Relaxed structures from a DFT study of these cases:
- bulk polar (Pca21) Hf0.5Zr0.5O2; ordered alloy, stress-free
- bulk bcc Mo; stress-free
- a shorted capacitor of polar (Pca21) Hf0.5Zr0.5O2 (001) between Mo(110) electrodes; 8 cation planes thick, ordered alloy, bcc Mo strained to fit the film, abrupt single-domain model

They can include metastable forms, forms that only their symmetry keeps from distorting, and reference structures, such as a clean host or a free molecule. Many lattices were held, and may come from another functional. Learned potentials proposed many of the starting structures, and made any amorphous part.

A periodic stack of film and electrode (24 Hf, 55 Mo, 97 O and 24 Zr atoms), relaxed in r2SCAN+rVV10 with its third lattice vector free:
200
Lattice="5.2453 0 0 0.0046 15.1053 0 1.3946 2.7031 31.7229" pbc="T T T"
O 0.822 1.542 0.548
O 3.406 5.933 0.52
O 3.437 11.01 0.637
O 0.842 6.577 0.742
O 0.804 11.597 0.728
O 3.505 0.944 0.763
O 1.449 3.914 1.025
O 4.08 3.57 1.148
O 4.068 8.559 1.122
O 1.418 9.054 1.136
O 4.046 13.589 1.158
O 1.403 14.083 1.16
Hf 0.195 2.521 2.361
Zr 2.778 4.987 2.354
Hf 0.25 7.649 2.44
Zr 2.836 10.039 2.415
Hf 0.205 12.663 2.445
Zr 2.829 14.979 2.477
O 4.576 5.894 2.997
O 2.078 6.773 3.003
O 1.931 1.584 3.116
O 4.58 0.904 3.207
O 4.596 11.004 3.218
O 1.972 11.71 3.18
O 1.195 3.945 3.599
O 3.825 3.571 3.658
O 3.955 8.648 3.686
O 1.307 9.078 3.706
O 3.889 13.637 3.727
O 1.238 14.025 3.733
Hf 5.023 4.847 4.854
O 0.707 6.711 4.947
Zr 2.601 7.712 4.92
Zr 2.453 2.572 4.955
Hf 5.149 9.968 5.006
Zr 2.487 12.666 5.017
Hf 5.096 14.996 5.002
O 3.272 5.935 5.593
O 3.309 0.867 5.664
O 0.683 1.583 5.699
O 3.352 10.933 5.691
O 0.751 11.623 5.792
O 3.998 3.585 6.223
O 1.395 3.907 6.172
O 0.567 6.266 6.325
O 4.102 8.613 6.291
O 1.425 8.885 6.294
O 4.041 13.634 6.269
O 1.397 14.03 6.268
Hf 5.386 2.663 7.487
Zr 2.698 5.055 7.472
Zr 2.77 10.046 7.538
Zr 2.775 15.08 7.533
Hf 5.42 12.723 7.561
Hf 5.371 7.768 7.731
O 4.536 0.966 8.214
O 1.903 1.687 8.196
O 4.421 6.082 8.341
O 4.531 11.049 8.29
O 1.93 11.746 8.273
O 1.884 6.732 8.368
O 1.144 4.062 8.735
O 3.79 3.683 8.753
O 3.846 13.714 8.803
O 1.199 14.105 8.808
O 3.814 8.727 8.865
O 1.211 9.143 8.869
Zr 2.414 2.694 10.035
Hf 5.015 5.028 10.051
Hf 5.053 10.08 10.12
Zr 2.456 12.766 10.1
Hf 5.055 15.104 10.057
Zr 2.427 7.694 10.151
O 3.264 0.954 10.689
O 0.638 1.719 10.717
O 3.284 6.002 10.816
O 0.614 6.758 10.779
O 0.685 11.751 10.837
O 3.336 11.077 10.865
O 3.979 3.649 11.314
O 1.341 4.082 11.305
O 4.018 13.733 11.336
O 1.365 14.133 11.333
O 4.012 8.721 11.395
O 1.357 9.106 11.401
Hf 5.392 2.719 12.573
Zr 2.764 5.017 12.625
Hf 5.386 7.71 12.637
Zr 2.772 10.051 12.648
Hf 5.409 12.781 12.616
Zr 2.775 15.161 12.582
O 1.938 1.791 13.173
O 1.931 6.801 13.224
O 4.599 16.059 13.177
O 4.546 5.997 13.272
O 1.909 11.781 13.299
O 4.457 11.172 13.598
O 3.889 13.758 13.846
O 1.248 14.125 13.85
O 3.849 3.624 13.866
O 1.19 4.095 13.872
O 3.857 8.71 13.925
O 1.214 9.117 13.947
Zr 2.366 2.721 15.137
Hf 4.989 5.009 15.143
Zr 2.553 12.765 15.085
Hf 5.039 15.145 15.072
Zr 2.379 7.626 15.159
Hf 5.064 9.975 15.211
O 5.829 1.76 15.625
O 3.163 5.875 15.642
O 3.203 16.025 15.552
O 5.802 6.768 15.736
O 1.063 11.541 15.844
O 1.347 14.03 16.276
O 3.893 3.591 16.437
O 3.878 8.673 16.421
O 3.836 11.295 16.444
O 3.992 13.811 16.448
O 1.187 4.113 16.45
O 1.298 9.009 16.569
Hf 5.434 12.64 17.384
Hf 5.331 2.673 17.627
Zr 2.683 15.211 17.558
Zr 2.725 4.834 17.726
Hf 5.278 7.711 17.706
Zr 2.752 9.964 17.731
O 1.998 1.988 17.888
O 4.578 15.952 17.975
O 4.068 6.217 18.113
O 1.429 6.369 18.472
O 1.62 11.501 18.473
O 1.143 14.068 18.706
Mo 1.998 2.307 20.035
Mo 5.909 10.342 20.106
Mo 4.715 15.974 20.082
Mo 4.32 3.596 20.214
Mo 1.402 4.964 20.195
Mo 3.983 6.328 20.227
Mo 1.281 7.712 20.197
Mo 3.658 9.045 20.215
Mo 3.006 11.842 20.197
Mo 5.248 13.178 20.327
Mo 2.407 14.574 20.332
Mo 5.824 2.885 22.299
Mo 2.942 4.27 22.337
Mo 5.365 5.655 22.344
Mo 2.041 9.776 22.335
Mo 4.441 11.11 22.345
Mo 1.544 12.464 22.347
Mo 1.031 15.289 22.324
Mo 3.42 16.65 22.305
Mo 2.508 7.017 22.362
Mo 4.921 8.38 22.364
Mo 3.92 13.881 22.356
Mo 2.006 2.224 24.494
Mo 4.384 3.582 24.511
Mo 1.526 4.934 24.523
Mo 3.933 6.319 24.532
Mo 1.091 7.709 24.529
Mo 3.461 9.07 24.549
Mo 5.839 10.43 24.537
Mo 2.988 11.809 24.527
Mo 5.362 13.183 24.522
Mo 2.47 14.566 24.514
Mo 4.852 15.956 24.497
Mo 5.806 2.9 26.71
Mo 2.96 4.275 26.721
Mo 5.349 5.599 26.734
Mo 2.47 6.968 26.694
Mo 4.856 8.356 26.724
Mo 4.4 11.142 26.745
Mo 3.91 13.865 26.67
Mo 6.33 15.254 26.668
Mo 3.451 16.61 26.666
Mo 2.034 9.796 26.759
Mo 1.522 12.498 26.751
Mo 4.842 15.831 28.722
Mo 2.104 17.356 28.724
Mo 6.355 7.692 28.799
Mo 3.546 9.02 28.753
Mo 5.316 13.276 28.8
Mo 3.856 6.199 28.899
Mo 2.974 11.996 28.93
Mo 2.413 14.551 28.926
Mo 4.426 3.47 28.953
Mo 1.375 4.797 28.978
Mo 5.815 10.33 28.975
O 2.769 7.648 30.16
O 5.578 6.372 30.286
O 4.822 11.862 30.305
O 2.13 16.128 30.442
O 2.07 11.029 30.511
O 4.725 16.989 30.478
Zr 3.87 10.34 31.62
Hf 6.501 12.677 31.643
Zr 3.837 15.386 31.628
Hf 6.471 17.654 31.601
Zr 3.999 5.196 31.653
Hf 6.539 7.674 31.719
